formula  system  method  result
antipolar orthorhombic (Pbca) ZrO2 with Al on 6.25% of the cation sites and Ta on 6.25% of the cation sites  clamped to the polar phase's (001) plane at -2% biaxial strain, in its own lowest orientation, one quasi-random Zr28Al2Ta2O64 cell  r²SCAN+rVV10  Bader charge of Al (average) 2.59 e; Bader charge of Zr (average) 2.69 e; Bader charge of Ta (average) 3.03 e; Bader charge of O (average) -1.35 e
rock salt Al0.67Sc0.33N with As on 4.17% of the anion sites  zero external stress, random alloy modelled by one Al32Sc16N46As2 SQS  r²SCAN+rVV10  Bader charge of Al (average) 2.51 e; Bader charge of Sc (average) 1.89 e; Bader charge of N (average) -2.31 e; Bader charge of As (average) -2.12 e
Sr/Zr co-substituted AlN in the layered hexagonal phase, kept flat, with cation-site fractions of 12.5% and 12.5%, respectively  zero external stress, random alloy modelled by one Al36Sr6Zr6N48 SQS  r²SCAN+rVV10  Bader charge of Al (average) 2.50 e; Bader charge of Zr (average) 2.31 e; Bader charge of Sr (average) 1.40 e; Bader charge of N (average) -2.34 e
antipolar o-Hf0.5Zr0.5O2 (Pbca) with 3.12% of cation sites occupied by Al and 3.12% by P  zero external stress, random alloy modelled by one Hf15Zr15AlPO64 SQS  r²SCAN+rVV10  Bader charge of Al (average) 2.60 e; Bader charge of Hf (average) 2.73 e; Bader charge of Zr (average) 2.69 e; Bader charge of P (average) 3.83 e; Bader charge of O (average) -1.37 e
layered hexagonal Al0.75Sc0.25N kept flat, O substituting on 6.25% of the anion sites, with vacancies on 2.08% of the cation sites compensating  epitaxially strained to the (0001) plane of the wurtzite phase at -3% biaxial strain, single Al35Sc12N45O3 SQS  r²SCAN+rVV10  Bader charge of Al (average) 2.52 e; Bader charge of Sc (average) 1.85 e; Bader charge of N (average) -2.35 e; Bader charge of O (average) -1.59 e
Ca/Hf co-substituted Al0.75Sc0.25N in the layered hexagonal phase, kept flat, with cation-site fractions of 8.33% and 8.33%, respectively  zero external stress, random alloy modelled by one Al28Sc12Hf4Ca4N48 SQS  r²SCAN+rVV10  Bader charge of Al (average) 2.50 e; Bader charge of Hf (average) 2.35 e; Bader charge of Sc (average) 1.89 e; Bader charge of Ca (average) 1.40 e; Bader charge of N (average) -2.24 e
layered hexagonal (held flat) AlN with O on 6.25% of the anion sites and compensating vacancies on 2.08% of the cation sites  clamped to the wurtzite phase's (0001) plane at -3% biaxial strain, Al47N45O3 cell  r²SCAN+rVV10  Bader charge of Al (average) 2.53 e; Bader charge of N (average) -2.53 e; Bader charge of O (average) -1.73 e
rock-salt AlN co-doped with 12.5 at.% Li and 12.5 at.% V (cation basis)  zero external stress, random alloy modelled by one Al36Li6V6N48 SQS  r²SCAN+rVV10  Bader charge of Al (average) 2.54 e; Bader charge of V (average) 2.03 e; Bader charge of Li (average) 0.88 e; Bader charge of N (average) -2.27 e